{"formula": "Na2YAgIBr5", "sg": "P1", "xc": "HSE06 hybrid DFT", "remark": "doubtful", "hole mass (harmonic mean over directions) [m_e]": 1.077}
{"formula": "Hf5 Pt3", "sg": "P4̄m2", "case": "uniaxial strain ∥ [001]: +2%", "xc": "DFT-LDA", "volume [Å³/atom]": 18}